| Compound | Case | Functional | Remark | Result |
|---|---|---|---|---|
| cleavage of the Al(C$_2$H$_5$)–dmap bond of adsorbed Al(C$_2$H$_5$)(dmap) on the Al-terminated (100) surface of NiAl | dmap: 1-dimethylamino-2-propoxide | r2SCAN+rVV10//rev-vdW-DF2 | the same calculation in rev-vdW-DF2 missed its lab check | activation barrier relative to the adsorbed reactant 0.55 eV |
| reaction of SiCl(CH$_3$)$_3$ with HBr to form SiBrCl(CH$_3$)$_2$ and CH$_4$ in the gas phase | - | r2SCAN-D4//ωB97X-D3(BJ) | the same calculation in ωB97M-V missed its lab check on activation energies | enthalpy barrier at 298 K with respect to the free reactants on the singlet potential energy surface 127.8 kJ/mol |
| gas-phase dissociative electron attachment e⁻ + Fe(CO)3(thf) → Fe(CO)2(thf)⁻ + CO | thf: tetrahydrofuran | B2GP-PLYP-D3(BJ)//ωB97X-D3(BJ) | not checked against measurements; spin-contaminated; a ground state's spin is unsure | thermochemical threshold at 0 K 1.90 eV |
| amorphous Ga-Zn oxide (Ga:Zn = 1:1) | Zn atom (with a share of the trapped electrons; neighbours O at 1.97, 2.11 and 2.30 Å; nearest metal Ga at 2.44 Å; 2.33 Å from the defect) at interstitial H (charge -1; as a hydroxyl; nearest metals Zn at 2.2 Å, Zn at 2.3 Å, Ga at 2.4 Å, Ga at 2.5 Å and Zn at 2.6 Å) | LAK ΔSCF on r2SCAN geometries | not checked against measurements; a learned potential made the glass; metals trap two of the electrons; includes a lasting rearrangement of the glass; without the cell's charged background, about 0.2 eV higher per unit of positive charge | XPS chemical shift ΔE$_b$ of the Zn 2p level relative to its mean in the defect-free film 0.68 eV |